Computed values

Task: estimate the ωB97X-D3(BJ) result for the transition state of the gas-phase reaction CoCp(CO)2 + Si(OH)(OSiH3)3 → Co(OH)(CO)2 + Si(OSiH3)3(cyclo[CHCHCHCHCH]) (triplet path; second reactant: a molecular model of a lone silanol; surface modeled: silica) (remark: another of the model's groups binds in the highest saddle, which may lie too low).
Answer: spin density summed over the first reactant's atoms 1.92

Task: estimate the ωB97X-D3(BJ) result for the transition state of the gas-phase abstraction Zn(C2H5)2 + O → Zn(C2H4)(C2H5) + OH (triplet path).
Answer: spin density summed over the first reactant's atoms 1.39